Task: estimate the r2SCAN+rVV10 result for trigonal Gd2SbI2 (space group P-3m1, No. 164).
Answer: average QTAIM charge of Gd 1.61 e, average QTAIM charge of Sb -1.79 e and average QTAIM charge of I -0.71 e

Task: estimate the r2SCAN meta-GGA result for NaMoO2(AsO4) (space group Pca21).
Answer: average QTAIM charge of Na 0.91 e, average QTAIM charge of Mo 2.85 e, average QTAIM charge of As 2.86 e and average QTAIM charge of O -1.10 e

Q: What does r2SCAN+rVV10 give for rhombohedral InNaI2 (space group R3m, No. 160)?
A: The average QTAIM charge of Na is 0.86 e, the average QTAIM charge of In is 0.64 e and the average QTAIM charge of I is -0.75 e.

Q: What does r2SCAN meta-GGA give for tetragonal AlGa3Pt4Ba2 (space group P-4m2, No. 115)?
A: The average QTAIM charge of Ba is 1.29 e, the average QTAIM charge of Pt is -1.42 e, the average QTAIM charge of Ga is 0.47 e and the average QTAIM charge of Al is 1.69 e.

Task: estimate the r2SCAN+rVV10 result for monoclinic CrNaGeS3 (space group P2_1/m, No. 11).
Answer: average QTAIM charge of Na 0.86 e, average QTAIM charge of Cr 1.41 e, average QTAIM charge of Ge 0.83 e and average QTAIM charge of S -1.03 e

Task: estimate the r2SCAN meta-GGA result for PaFe3B (space group Pm-3m).
Answer: average QTAIM charge of Pa 1.27 e, average QTAIM charge of Fe -0.14 e and average QTAIM charge of B -0.85 e

Task: estimate the r2SCAN meta-GGA result for cubic AlPtCoSc (space group F-43m, No. 216).
Answer: average QTAIM charge of Sc 1.58 e, average QTAIM charge of Co -0.61 e, average QTAIM charge of Pt -2.61 e and average QTAIM charge of Al 1.64 e

Task: estimate the r2SCAN meta-GGA result for cubic AuPd4Y (space group F-43m, No. 216).
Answer: average QTAIM charge of Y 1.86 e, average QTAIM charge of Pd -0.34 e and average QTAIM charge of Au -0.50 e

Q: What does r2SCAN meta-GGA give for orthorhombic OsTb3 (space group Pnma, No. 62)?
A: The average QTAIM charge of Tb is 0.93 e and the average QTAIM charge of Os is -2.78 e.

Q: What does r2SCAN+rVV10 give for tetragonal Ba4SbAsO (space group I4mm, No. 107)?
A: The average QTAIM charge of Ba is 1.33 e, the average QTAIM charge of Sb is -1.93 e, the average QTAIM charge of As is -1.91 e and the average QTAIM charge of O is -1.47 e.

Task: estimate the r2SCAN+U result for CoCrPaO6 (space group P-1).
Answer: average QTAIM charge of Co 1.47 e, average QTAIM charge of Cr 2.13 e, average QTAIM charge of Pa 2.99 e and average QTAIM charge of O -1.10 e

Task: estimate the r2SCAN meta-GGA result for monoclinic Ga5Co2Sc4 (space group P2/m, No. 10).
Answer: average QTAIM charge of Sc 1.47 e, average QTAIM charge of Co -1.10 e and average QTAIM charge of Ga -0.74 e

Q: What does r2SCAN meta-GGA give for tetragonal Sn3Pt4CaBa2 (space group P-4m2, No. 115)?
A: The average QTAIM charge of Ba is 1.30 e, the average QTAIM charge of Ca is 1.33 e, the average QTAIM charge of Pt is -1.26 e and the average QTAIM charge of Sn is 0.37 e.

Q: What does r2SCAN meta-GGA give for cubic Rh4ScCa (space group F-43m, No. 216)?
A: The average QTAIM charge of Ca is 1.32 e, the average QTAIM charge of Sc is 1.63 e and the average QTAIM charge of Rh is -0.74 e.

Task: estimate the r2SCAN meta-GGA result for tetragonal RuFeHf2 (space group P4/mmm, No. 123).
Answer: average QTAIM charge of Hf 1.42 e, average QTAIM charge of Fe -1.06 e and average QTAIM charge of Ru -1.78 e

Task: estimate the r2SCAN meta-GGA result for hexagonal YSe (yttrium monoselenide) (space group P6_3/mmc, No. 194).
Answer: average QTAIM charge of Y 1.66 e and average QTAIM charge of Se -1.66 e